r²SCAN+rVV10 predicts that MoSi2(110)/AlInP2(100) [zincblende (110)] has a minimum interfacial distance of 2.27 angstrom and an interface dipole potential of -0.606 eV.
r²SCAN+rVV10 predicts that Ti2O(0001)/SiO2(001) [P4_12_12], fit 4 has a minimum interfacial distance of 2.00 angstrom.